hexagonal La2O3 (space group P-3m1), interstitial Pt / r²SCAN (remark: this charge state isn't settled) / distance from the Pt atom to its nearest neighbour, La (charge -2) 2.66 Å
hydroxylated α-Al2O3(0001) (15.3 bridging OH/nm²), intact adsorbed dicobalt hexacarbonyl tert-butylacetylene, surface concentration Γ = 0.73 nm⁻² / r²SCAN on r²SCAN+rVV10 geometries / shift of the vacuum level by the adsorbate (relative to the adsorbate-free surface) 0.31 eV
4H-silicon carbide, pair made of Cl substituting for C and antisite C on the Si sublattice, 4H polytype, charge +2, spin 1/2, on the hexagonal site of Si and the quasi-cubic site of C, about Cs symmetry, nucleus: C with 1 C at 1.57 Å and 3 Si at 1.91 to 1.95 Å, 1.57 Å from the atom with the most spin, mean of 2 alike / PBEsol on HSE06 geometries / isotropic ¹³C hyperfine coupling a -9.24 MHz / axial ¹³C hyperfine coupling b (A∥ = a + 2b) 2.08 MHz / net spin on the atom (in its Voronoi cell) 0.027 electrons
gas-phase dissociation P(OH)(OiPr)2 → P(OH)(OiPr) + OiPr / B2GP-PLYP-D3(BJ)//ωB97X-D3(BJ) (remark: not checked against measurements) / bond dissociation energy at 0 K 4.03 eV
SiMe3(NMe2) adsorbed on α-cristobalite SiO2(101) with 4.9 OCH3 per nm², 0.61 intact molecules per nm² / r²SCAN+rVV10 (remark: at best metastable, as a reacted form is lower in r2SCAN+rVV10) / net Bader charge on the adsorbate 0.02 e / vacuum level shift on adsorption 0.21 eV
reaction Ru(cymene)(tmm)* → Ru(tmm)* + cymene* on Ru(0001) precovered with 1.9 tmm per nm², 1.59 nm² cell, cymene: p-cymene, tmm: trimethylenemethane / rev-vdW-DF2 (remark: DFT didn't follow the whole path) / Ru-C distance in the transition state (breaking bond) 2.25 Å / magnitude of the transition state's imaginary frequency (rigid slab) 103 cm-1 / net Bader charge on the adsorbate in the transition state 0.10 e / zero-point correction to the forward barrier -0.05 eV
Nb on Se's site in free-standing monolayer 2H-MoSe2 / rev-vdW-DF2 (remark: such values missed their lab check) / transition level above valence band (+1/0) 0.73 eV / transition level below conduction band (+1/0) 0.76 eV / transition level relative to the vacuum level (+1/0) -4.80 eV
reaction of Ta(NH2)3I2 with NH3 to form Ta(NH2)4I and HI in the gas phase / PBE0-D3(BJ)//ωB97X-D3(BJ) (remark: the same calculation in ωB97M-V missed its lab check on activation energies; the saddle lies below the separated products) / activation enthalpy at 298 K (from separated reactants, singlet path) 21.2 kJ/mol